Formula & Symmetry & Functional & Remark & Heat of formation [eV/atom] \\
\hline
Sn4Ti6Zr & R-3m, No. 166 & MS1 & doubtful: it includes the strain energy of another functional's geometry & -0.49 \\
GaBPAs & R3m, No. 160 & BEEF-vdW & - & 0.05 \\
Hg3Cd2Te5 & R3m, No. 160 & PET-MAD-S 1.6+D3(BJ) (machine-learned potential) & - & -0.33 \\
Ni2Nb & I4/mmm, No. 139 & PBEsol & - & -0.27 \\
Cu4PbCdO6 & Pmm2, No. 25 & r2SCAN & - & -0.85 \\
Nb5Al3C & P63/mcm & r2SCAN & - & -0.46 \\
AgPd3Hf2 & P4mm, No. 99 & PBEsol & - & -0.69 \\
SnInCu & R-3m, No. 166 & SOGGA11 & - & -0.11 \\
PbSn2ZnS4 & Pmm2 & LDA & - & -0.50 \\
Li2MgHgN2 & R3m & rev-vdW-DF2 & doubtful: it includes the strain energy of another functional's geometry & -0.23 \\
Hg3MgSeTe3 & P3m1, No. 156 & PBEsol+D3(BJ) & doubtful: it includes the strain energy of another functional's geometry & -0.24 \\
NbScCN & P-6m2, No. 187 & r2SCAN & - & -1.27 \\
Fe2AgGa3 & P4/mmm & HSE06 & doubtful: it relaxed to a cell whose proportions differ from the given one's by over 8% & 0.06 \\
Au7Cu & Fmmm & MACE-MPA-0 (machine-learned potential) & - & 0.00 \\
Mn5SeTe4 & I-4m2, No. 119 & MACE-MPA-0 (machine-learned potential) & not the ground state & -0.19 \\
ZnCaSr4 & P4/mmm, No. 123 & r2SCAN & - & -0.05 \\
Li2Au & Pnma, No. 62 & HSE06 & doubtful: it includes the strain energy of another functional's geometry & -0.43 \\
GaAlAg2Te4 & Pc, No. 7 & GAM & - & -0.17 \\
zirconium monogermanide & F-43m, No. 216 & PET-OMAD-S (machine-learned potential) & - & 0.29 \\
Sn2InAu4Ag & Pmm2, No. 25 & PBEsol & - & -0.05 \\
Cu2Mg2Ba3As4 & P-3m1, No. 164 & r2SCAN & - & -1.02 \\
Pb2SiTeSe3 & P21/m, No. 11 & r2SCAN & - & -0.53 \\
Ba2Au6In & Fm-3m & vdW-DF3-opt2 & doubtful: it includes the strain energy of another functional's geometry & -0.55 \\
Ni2Se3 & R-3m & SevenNet-l3i5 (machine-learned potential) & doubtful: it includes the strain energy of another functional's geometry & -0.17 \\